{"formula": "Bi2S3", "case": "sheet, +3% uniaxial strain along a shortest lattice vector", "xc": "GGA-PBE", "total energy per atom referenced to zero strain [meV atom⁻¹]": 5.079, "uniaxial stress (tension positive) [N/m]": 1.945}
{"formula": "Ge3SiO8", "sg": "Cmmm", "case": "+1.5% equibiaxial strain in (100), other strain components zero", "xc": "rigid-ion Morse (force field)", "total energy per atom referenced to zero strain [meV atom⁻¹]": 8.904, "average in-plane stress (σxx + σyy)/2 (tensile > 0) [GPa]": 10.02}
{"formula": "CsLuS2O8", "sg": "C2/m", "case": "+1.5% biaxial strain in the (100) plane, other dimensions held", "xc": "GGA-PBE", "total energy per atom referenced to zero strain [meV atom⁻¹]": 0.951, "average in-plane stress (σxx + σyy)/2 (tensile > 0) [GPa]": 0.901}
{"formula": "Hf2GeSiO8", "sg": "I-4", "case": "+1.6% equibiaxial strain in (001)", "xc": "SevenNet-l3i5 (machine-learned potential)", "total energy per atom referenced to zero strain [meV atom⁻¹]": 6.929, "average in-plane stress (σxx + σyy)/2 (tensile > 0) [GPa]": 6.709}